DFT results

r2SCAN meta-GGA gives MnZn2As2 (space group P-3m1) an energy above competing phases of 39 meV/atom and a states at Fermi level of 0.02 per eV per atom.
r2SCAN meta-GGA gives BaGe₂NbN₅ (space group R3m) a calculated least direct gap of 1.26 eV.
r2SCAN+rVV10 predicts that ordered CdTe₀.₅Se₀.₅ (space group I4̄2d) has a density of 5.71 g/cm³, an energy above competing phases of 7 meV/atom and a cohesive energy of 2.58 eV/atom.
r2SCAN+rVV10 gives BiAl₃O₆ (space group P1̄) a volume of 12 Å³/atom.
r2SCAN meta-GGA predicts that ZrGe₂N₄ (space group P3̄m1) has a volume of 12 Å³/atom.
r2SCAN+U gives Li₂CoO₂ (space group P3̄m1) (element: Li) a mean binding energy of the Li of 3.05 eV, a mean voltage for removing all the Li of 3.05 V, a swelling with the Li, against the emptied crystal of 36.0 %, an energy above rivals with all the Li removed of 188 meV per atom and a specific energy as a cathode for Li of 1562 Wh/kg.
r2SCAN meta-GGA gives CaMgRh₂O₅ (space group P2/m) a calculated band gap of 0.9 eV.
r2SCAN+rVV10 predicts that Ti₃S₄F (space group P2₁/c) has a volume of 18 Å³/atom.
r2SCAN meta-GGA predicts that Re₆Mn₂₃ (space group Fmm2) has a net moment of 0.0 μB/atom.
r2SCAN meta-GGA gives LiVSiO₄ (space group Cmcm) a net moment of 0.0 μB/atom.
r2SCAN meta-GGA predicts that La2ScNiPt2C4 (space group Cmcm) has a density of 8.63 g/cm³, an energy above competing phases of 240 meV/atom, a cohesive energy of 6.26 eV/atom and a states at Fermi level of 0.28 per eV per atom.
r2SCAN+DMFT at 600 K with a fixed double counting, paramagnetic gives KTi(CN₂)₂ (space group R3̄m) (double counting: fixed, bands: r2scan, kelvin: 600) a paramagnet's largest lasting local moment along one axis by DMFT of 0.95 μB and a largest instantaneous local moment along one axis by DMFT of 1.45 μB.